Simulation summary

Compound & Space group & Case & Functional & Remark & Result \\
\hline
Si2CGe & P3m1 & +2.4% biaxial strain in the (0001) plane & r2SCAN+SOC & - & D(E) averaged from about 0.2 eV below to about 0.2 eV above E$_{F}$ 0.148 states/eV per atom; E$_{strain}$ 12.50 meV/atom; average in-plane normal stress (+ tensile, − compressive) 5.405 GPa \\
La$_{4}$SnSe$_{3}$ & I4/mmm, #139 & -0.8% [100] uniaxial strain & optB88-vdW & - & D(E) averaged from about 0.2 eV below to about 0.2 eV above E$_{F}$ 0.488 states/eV per atom \\
AlY$_{2}$Sc & P4/mmm, #123 & - & DFT-r2SCAN & - & D(E) averaged from about 0.2 eV below to about 0.2 eV above E$_{F}$ 1.123 states/eV per atom; average v$_{F}$ 2.425 10⁵ m/s; Drude plasma energy ħω_p averaged over directions 3.013 eV; ab-plane unscreened plasma frequency 3.065 eV; Drude plasma energy ħω_p along the c axis 2.906 eV; direction-averaged ρλ 16.67 10⁻¹⁶ Ω m² \\
FeIr$_{2}$Mg$_{3}$ & P4/mmm, #123 & - & MS2 & not the ground state & D(E) averaged from about 0.2 eV below to about 0.2 eV above E$_{F}$ 0.336 states/eV per atom; spin polarization ratio near the Fermi energy -13.62 %; maximum atom-resolved spin moment 2.825 μB \\
HfIn2Ga & I-4m2 & on the lattice of HfIn2Al & OFR2 & - & D(E) averaged from about 0.2 eV below to about 0.2 eV above E$_{F}$ 0.325 states/eV per atom; average v$_{F}$ 6.997 10⁵ m/s \\
EuMn$_{2}$Sb$_{2}$ & P$\bar{3}$m1, #164 & - & DFT-r2SCAN & not the ground state & D(E) averaged from about 0.2 eV below to about 0.2 eV above E$_{F}$ 0.757 states/eV per atom; spin polarization ratio near the Fermi energy 22.29 %; maximum atom-resolved spin moment 6.995 μB \\
Mo$_{2}$VSi$_{6}$ & C222, #21 & in the unit cell of Ti$_{2}$VSi$_{6}$ & DFT (LDA) & - & D(E) averaged from about 0.2 eV below to about 0.2 eV above E$_{F}$ 0.326 states/eV per atom \\
Sc$_{5}$N$_{4}$ & R$\bar{3}$m, #166 & - & HSE06+D3(BJ) & - & D(E) averaged from about 0.2 eV below to about 0.2 eV above E$_{F}$ 0.283 states/eV per atom \\
TiPd$_{2}$ & I4/mmm, #139 & - & SOGGA11 & - & D(E) averaged from about 0.2 eV below to about 0.2 eV above E$_{F}$ 0.750 states/eV per atom; average v$_{F}$ 3.032 10⁵ m/s \\
Sr2NiAuP2 & P-6m2 & - & DFT-HSE06 & - & D(E) averaged from about 0.2 eV below to about 0.2 eV above E$_{F}$ 0.183 states/eV per atom; arithmetic mean of the Voigt and Reuss shear moduli 29.55 GPa; E$_{VRH}$ 78.39 GPa; elastic constant C$_{11}$ 131.8 GPa; elastic constant C$_{12}$ 94.20 GPa; elastic constant C$_{13}$ 34.96 GPa \\
BaRu2SiP & I4mm & - & DFT-r2SCAN & - & D(E) averaged from about 0.2 eV below to about 0.2 eV above E$_{F}$ 0.409 states/eV per atom; Drude plasma energy ħω_p averaged over directions 3.619 eV; ab-plane unscreened plasma frequency 3.365 eV; Drude plasma energy ħω_p along the c axis 4.079 eV; direction-averaged ρλ 19.81 10⁻¹⁶ Ω m²; bulk resistivity × MFP, basal plane 23.24 10⁻¹⁶ Ω m² \\
BaCdPt$_{2}$Al & I$\bar{4}$m2, #119 & in the unit cell of BaCdPt$_{2}$In & r2SCAN+D3(BJ)-ATM & - & D(E) averaged from about 0.2 eV below to about 0.2 eV above E$_{F}$ 0.454 states/eV per atom \\